Calculated properties

r2SCAN+rVV10 gives a neutral Zn atom on Ga's site in clean GaN(10-10) (1.32 nm² cell) (remark: a carrier lies partly on the slab's underside) a mean length of the Zn atom's bonds to the host (in the top atomic layer) of 1.93 Å, a mean length of the Zn atom's bonds to the host (in the second atomic layer) of 1.98 Å, a mean length of the Zn atom's bonds to the host (in the third atomic layer) of 2.03 Å, a mean length of the Zn atom's bonds to the host (in the fourth atomic layer) of 2.01 Å and a mean length of the Zn atom's bonds to the host (in the sixth atomic layer) of 2.01 Å.